Calculated properties

compound  symmetry  system  theory  remark  result
Sn4Ge2PbSi  Pm  -  LDA  doubtful: it includes the strain energy of another functional's geometry  energy of mixing from Sn2GeSi and Sn2GePb in the P3m1 structure -5.072 meV/atom
(0001)-oriented phenacite-type Ge3N4 surface  -  film thickness 7.7 Å  HSE06@PBE  -  ionization energy 6.8 eV